Calculated properties

PdNiGeSi [Pmn21], +3% biaxial strain in the (001) plane
functional: DFT-PBE
longest Pd bond length in the first coordination shell: 3.057 Å
relative change in the (001) interplanar spacing: -3.046 %

PdSeS [Pca21], +1.5% biaxial strain in the (001) plane
functional: rVV10
longest Pd bond length in the first coordination shell: 2.515 Å
relative change in the (001) interplanar spacing: -0.616 %